Calculated properties

LuV6S8 (P2/c) / r2SCAN meta-GGA / largest local moment: 2.18 μB / spontaneous magnetization: 0.01 T / magnetic energy difference ΔE = E_other − E_FM (lowest-energy other order): -161 meV per magnetic atom
CsZrTe2 (R-3m) / r²SCAN+rVV10 (remark: the magnetic order is undecided) / largest local moment: 0.31 μB / spontaneous magnetization: 0.04 T / abs(P(E_F)): 29 % / magnetic energy difference ΔE = E_other − E_FM (lowest-energy other order): 0.0 meV per magnetic atom
CuMg6Ni11O18 (P1) / r²SCAN+U / largest local moment: 1.67 μB / spontaneous magnetization: 0.04 T
Mn4AlSnBi3 (Cm) / r2SCAN meta-GGA / largest local moment: 4.00 μB / spontaneous magnetization: 0.84 T / abs(P(E_F)): 15 % / magnetic energy difference ΔE = E_other − E_FM (lowest-energy other order): 16.6 meV per magnetic atom